1. PbCl2 (space group P21/m), +1.5% biaxial strain in the (100) plane: vdW-DF2 lowest q = 0 optical phonon frequency ν_opt (minus sign if imaginary) 37.83 1/cm
2. K2GaF5 (space group P4/mmm): r²SCAN lowest q = 0 optical phonon frequency ν_opt (minus sign if imaginary) 75.25 1/cm, average high-frequency dielectric constant 1.879, direction-averaged n(0) 1.371, birefringence (ne − no) 0.026
3. AgCd2InS4 (space group I-42m), -4.5% biaxial strain in the (001) plane: PBEsol lowest q = 0 optical phonon frequency ν_opt (minus sign if imaginary) 38.86 1/cm
4. Sr2LaBiO6 (space group R-3), on the lattice of Ca2LaBiO6: SevenNet-l3i5 (machine-learned potential) lowest q = 0 optical phonon frequency ν_opt (minus sign if imaginary) 55.40 1/cm
5. HfGeS2 (space group R-3m), on the lattice of HfSnS2: HSE06 lowest q = 0 optical phonon frequency ν_opt (minus sign if imaginary) -62.88 1/cm
6. L12-ordered NiPt3: LDA lowest q = 0 optical phonon frequency ν_opt (minus sign if imaginary) 125.4 1/cm
7. W2Mo2S7Se (space group P3m1): r2SCAN+D3(BJ) lowest q = 0 optical phonon frequency ν_opt (minus sign if imaginary) 18.03 1/cm
8. NaSrAs (space group F-43m): PBEsol+D3 lowest q = 0 optical phonon frequency ν_opt (minus sign if imaginary) 150.7 1/cm